Calculated properties

Within HSE06, interstitial oxygen near the interface between amorphous SiO2 and amorphous InGaZnO4 in model 2 (1.1 Å into the amorphous InGaZnO4 from interface 2, bonded to 2 In + 1 Zn at charge +2, bonded to 2 In + 1 Zn at charge -2) (remark: one site in one model; a metastable level; not converged with the cell's size; this method missed its lab check) is found to have a transition level above valence band of amorphous InGaZnO4 (-1/-2) of 1.48 eV, a transition level below conduction band of amorphous InGaZnO4 (-1/-2) of 1.15 eV, a transition level above valence band of amorphous SiO2 (-1/-2) of 2.21 eV and a transition level below conduction band of amorphous SiO2 (-1/-2) of 5.26 eV. N on O's site near the interface of amorphous Al2O3 on amorphous InGaZnO4 (0.2 Å into the amorphous InGaZnO4 from interface 1) was studied in HISS (remark: one site in one model; a metastable level in HSE06; the glass itself may hold the carrier; the same calculation in HSE06 missed its lab check), where its transition level above valence band of amorphous InGaZnO4 (0/-1) equals 2.90 eV. Within r²SCAN, interstitial H near the interface of amorphous HfO2 on amorphous InGaZnO4 (1.8 Å into the amorphous HfO2 from interface 1, bonded to 1 O at charge +1, bonded to 1 In + 1 Zn at charge -1) (remark: one site in one model; one charge is only metastable; its depth differs with its charge; the same calculation in HSE06 missed its lab check) is found to have a transition level above valence band of amorphous InGaZnO4 (+1/-1) of 2.98 eV.